DFT results

Within SevenNet-l3i5 (machine-learned potential), Nb4MnFe3 [Im-3m, no. 229] is found to have an E_mix (ref. NbMn and NbFe, both Pm-3m) of -27.96 meV atom⁻¹.